Calculated properties

hybrid DFT (HSE06) run on rock-salt NaF [Fm-3m] finished: calculated energy gap = 8.44 eV [expt.: band gap = 11.5 eV]
PBEsol+SOC run on ScGaN2 [R-3m], on the lattice of ScInN2 finished: calculated energy gap = 0.72 eV